Computed values

optB88-vdW run on CsLiGeF6 (space group P312) finished: enthalpy of formation = -2.94 eV per atom
DFT-HSE06 run on wolframite-type magnesium tungstate (space group P2/c), biaxial ε_∥ = +2%, (001) plane finished: distance from oxygen to the furthest atom in its first coordination sphere = 2.150 angstrom, strain perpendicular to the (001) plane = -1.259 %